Compound & Symmetry & System & Theory & Remark & Surface energy γ [J m-2] \\
\hline
CaHf$_{4}$Zn$_{5}$ & P4/mmm, #123 & (110) surface, slab thickness = 7.0 Å & PET-OMAD-S (machine-learned potential) & - & 1.5 \\
SnO$_{2}$ (tin(IV) oxide) & Pnma, #62 & (001) surface, slab thickness = 16.9 Å & vdW-DF2 & doubtful: it includes the strain energy of another functional's geometry & 0.7 \\